## Mn2AlB2 MAB phase, +2% uniaxial strain along [001], other dimensions held
HISS results
remark: doubtful: the cells may be in different spin or electronic states, so their differences needn't come from the stated change
magnetization M: 1.11 Bohr magnetons per atom